Computed values

[r2SCAN+rVV10] ZnGa2SiP4 (I-42m): magnetic moment per atom = 0.00 μB/atom
[r2SCAN+U] Na2VO3 (Pnma, #62): calculated density = 3.30 g/cm^3, decomposition energy (negative if stable) = 31 meV per atom
[BEEF-vdW] ZnBe2MoN4 (I-4, #82), compare: mixture: formation energy calculated with the BEEF-vdW functional = -0.495 eV atom⁻¹, BEEF-vdW ensemble standard deviation of the formation energy = 0.217 eV atom⁻¹, ensemble uncertainty of the reaction energy for formation from the competing phases = 50 meV per atom, fraction of the ensemble in which it is lower in energy than the mixture of competing phases = 11 %
[r²SCAN] Yb2PI (R-3m): average volume per atom = 27.6 Å³ per atom